Computed values

crystal, system, method, remark, result
amorphous oxide of In and Ga in the atomic ratio 1:1, "O atom (bonded to 3 In and 1 Ga; 3.95 Å from the defect) at an O vacancy holding one H (charge +1; as H on metal; the missing O was bonded to 1 In and 2 Ga; nearest metals Ga at 1.9 Å, In at 2.2 Å, Ga at 2.4 Å, Ga at 2.9 Å and Ga at 3.5 Å)", HSE06 on r2SCAN geometries, such values missed their lab check; a learned potential made the glass, C_Q(¹⁷O) -1.72 MHz
amorphous In-Zn oxide (In:Zn = 1:1), "In atom (bonded to 6 O; 3.68 Å from the defect) at an O vacancy holding two H (charge 0; as two H on metals; the missing O was bonded to 2 In and 2 Zn; nearest metals Zn at 2.0 Å, In at 2.1 Å, Zn at 2.5 Å, In at 2.7 Å and In at 3.4 Å)", HSE06 on r2SCAN geometries, "such values missed their lab check, which had only other elements; a learned potential made the glass; the structure isn't a minimum in HSE06; the sign means little, as η is near 1", QCC C_Q for In-115 39 MHz